compound	space group	functional	ΔH_f [eV per atom]
Ho₃InNF	No. 123	DFT (r2SCAN)	-1.66
tulameenite (FePt₂Cu)	-	DFT (r2SCAN)	-0.31
KAgO	No. 139	DFT-PBE	-0.81
LuFeAl₂	No. 63	DFT (r2SCAN)	-0.33
KIrTe₂	No. 166	DFT-PBE	-0.51
Si₂HBr	No. 156	optB86b-vdW	-0.18
Na3As-type trirubidium antimonide	-	HSEsol	-0.42
Cs4Ni3PdCl12	Im-3m	r²SCAN+U+rVV10	-1.48